Within DFT-r2SCAN, a boron–vacancy defect pair (B_Ga–V_Ga) in wurtzite GaN (net magnetization 2 μB (q = -1), 1 μB (q = -2)) (remark: the carrier moves to other atoms on the way, and a lower barrier may exist; such barriers missed their lab check, and real ones can be far lower) is found to have a classical e⁻ capture barrier (CCD curve crossing, q_initial = -1) of 0.37 eV and a Marcus electron-capture barrier, q = -1 of 0.27 eV.
An aluminum–fluorine defect pair (Al_Si–F_i) in alpha-quartz SiO2 (P3221, trigonal) (net magnetization 1 μB (q = -1), 0 μB (q = -2)) was studied in HISS (remark: it has rearranged away from the named sites; the pair isn't bound at some charges; such barriers missed their lab check, and real ones can be far lower), where its classical e⁻ capture barrier (CCD curve crossing, q_initial = -1) equals 0.73 eV, its Marcus electron-capture barrier, q = -1 equals 1.06 eV and its ΔEb for h⁺ capture (Marcus), initial charge state -2 equals 0.63 eV.
Within DFT-r2SCAN, a gallium–iron defect pair (Ga_Si–Fe_i) in diamond cubic Si (Fd-3m, cubic) (net magnetization 4 μB (q = +1), 3 μB (q = 0)) (remark: the carrier changes its orbital on the way; from an extrapolated curve; such barriers missed their lab check, and real ones can be far lower) is found to have a classical e⁻ capture barrier (CCD curve crossing, q_initial = +1) of 1.65 eV.
Within DFT-r2SCAN, a phosphorus–phosphorus defect pair (P_Si–P_Si) in beta-Si3N4 (net magnetization 0 μB (q = 0), 1 μB (q = -1)) (remark: it has rearranged away from the named sites; one charge is never the lowest (negative U); such barriers missed their lab check, and real ones can be far lower) is found to have an Eb,p (classical, CC diagram, q = -1 before capture) of 1.22 eV.
Within DD-r2SCAN, Pb on Mg's site in MgO (Fm-3m) (net spin 1 μB at charge +1 and 0 μB at charge 0) (remark: such barriers missed their lab check, and real ones can be far lower) is found to have a classical e⁻ capture barrier (CCD curve crossing, q_initial = +1) of 1.74 eV, a Marcus electron-capture barrier, q = +1 of 1.89 eV, an Eb,p (classical, CC diagram, q = 0 before capture) of 2.19 eV and a ΔEb for h⁺ capture (Marcus), initial charge state 0 of 1.66 eV.
Within DFT-r2SCAN, Ta on Hf's site in HfZrO4 (Pc) (net spin 0 μB at charge -3 and 1 μB at charge -4) (remark: one charge would lose its carrier to a band; from an extrapolated curve; such barriers missed their lab check, and real ones can be far lower) is found to have a classical e⁻ capture barrier (CCD curve crossing, q_initial = -3) of 0.34 eV and a Marcus electron-capture barrier, q = -3 of 0.32 eV.
Within DD-r2SCAN, nitrogen incorporated on the oxygen sublattice (N_O) in anatase TiO2 (I41/amd, tetragonal) (total magnetic moment 1 μB for q = +2 and 0 μB for q = +1, metastable configuration at q = +1) (remark: one charge is never the lowest (negative U); it has rearranged away from the named sites; a lower electronic state was found; one vibration describes it poorly; the host also self-traps holes; such barriers missed their lab check, and real ones can be far lower) is found to have an Eb,p (classical, CC diagram, q = +1 before capture) of 0.90 eV and a ΔEb for h⁺ capture (Marcus), initial charge state +1 of 0.54 eV.
Within DD-r2SCAN, a silicon–vacancy defect pair (Si_Hf–V_O) in baddeleyite-type HfO2 (3-coordinate O site, mean O–Hf bond length 2.08 Å, spin-only moments 1 μB (charge +1) and 0 μB (charge 0), charge 0 in a higher-lying local minimum) (remark: one charge is never the lowest (negative U); such barriers missed their lab check, and real ones can be far lower) is found to have a classical e⁻ capture barrier (CCD curve crossing, q_initial = +1) of 0.04 eV and a Marcus electron-capture barrier, q = +1 of 0.00 eV.
Sc on Si's site next to vanadium (V, which isn't a vacancy) on Si's site in 4H-SiC (P63mc) (on the quasi-cubic site of Si and the quasi-cubic site of Si, net spin 1 μB at charge +1 and 0 μB at charge 0, in a metastable form at charge 0) was studied in HISS (remark: such barriers missed their lab check, and real ones can be far lower), where its Eb,p (classical, CC diagram, q = 0 before capture) equals 0.02 eV and its ΔEb for h⁺ capture (Marcus), initial charge state 0 equals 0.02 eV.
Sodium incorporated on the indium sublattice (Na_In) in bixbyite In2O3 (In site, CN = 6 (O), d_avg = 2.19 Å, M = 1 μB (q = +1), 0 μB (q = 0)) was studied in DFT-r2SCAN (remark: the same atoms are lower as another defect; such barriers missed their lab check, and real ones can be far lower), where its classical e⁻ capture barrier (CCD curve crossing, q_initial = +1) equals 0.00 eV.
Within HISS, molybdenum incorporated on the gallium sublattice (Mo_Ga) in cubic GaAs (net magnetization 1 μB (q = 0), 0 μB (q = -1)) (remark: the spin is unsure; such barriers missed their lab check, and real ones can be far lower) is found to have a classical e⁻ capture barrier (CCD curve crossing, q_initial = 0) of 0.12 eV and a Marcus electron-capture barrier, q = 0 of 0.12 eV.
Within HISS, a carbon–vacancy defect pair (C_N–V_Al) in wurtzite AlN (net magnetization 1 μB (q = +3), 0 μB (q = +2)) (remark: it has rearranged away from the named sites; the same atoms are lower as another defect; an unsure charge correction; the carrier changes its orbital on the way; from an extrapolated curve; such barriers missed their lab check, and real ones can be far lower) is found to have an Eb,p (classical, CC diagram, q = +2 before capture) of 0.02 eV.
Within DFT-r2SCAN, an aluminum–vacancy defect pair (Al_Ga–V_O) in monoclinic Ga2O3 (with the O site 3-coordinated by Ga (⟨d⟩ = 1.91 Å) and the Ga site 6-coordinated by O (⟨d⟩ = 2.00 Å), net spin moment 1 μ_B at q = +1, 0 μ_B at q = 0, q = 0 metastable) (remark: one charge is never the lowest (negative U); the pair isn't bound at some charges; the host also self-traps holes; from an extrapolated curve; such barriers missed their lab check, and real ones can be far lower) is found to have an Eb,p (classical, CC diagram, q = 0 before capture) of 0.03 eV.
N on O's site in monoclinic ZrO2 (P21/c) (on the O site with 3 Zr neighbours at a mean 2.09 Å, net spin 0 μB at charge +5 and 1 μB at charge +4) was studied in DD-r2SCAN (remark: it has rearranged away from the named sites; the host also self-traps holes; such barriers missed their lab check, and real ones can be far lower), where its Eb,p (classical, CC diagram, q = +4 before capture) equals 0.03 eV and its ΔEb for h⁺ capture (Marcus), initial charge state +4 equals 0.03 eV.
Within HISS, an aluminum–vacancy defect pair (Al_Ga–V_Zn) in InGaZnO4 (P2/m, monoclinic) (cation-ordered structure, total magnetic moment 1 μB for q = -1 and 0 μB for q = -2) (remark: one charge is never the lowest (negative U); the carrier changes its orbital on the way; from an extrapolated curve; such barriers missed their lab check, and real ones can be far lower) is found to have an Eb,p (classical, CC diagram, q = -2 before capture) of 0.02 eV.
Sodium incorporated on the aluminum sublattice (Na_Al) in alpha-Al2O3 (net magnetization 3 μB (q = +1), 2 μB (q = 0)) was studied in DFT-HSE06 (remark: the spin is unsure; the carrier changes its orbital on the way; from an extrapolated curve; such barriers missed their lab check, and real ones can be far lower), where its Eb,p (classical, CC diagram, q = 0 before capture) equals 0.05 eV and its ΔEb for h⁺ capture (Marcus), initial charge state 0 equals 0.04 eV.